Calculated properties

Crystal  Space group  System  Theory  Remark  Final-state energy for H₂ dissociation onto adjacent sites (r2SCAN) [eV]
Ti4PdZnGa10  P4/mmm  (221) surface  r²SCAN  on (221), next to Ga, Ti and Zn  -0.42
NbGaGe  Fdd2  (110) surface plane  r²SCAN  on (110), next to Ge and Nb  -0.60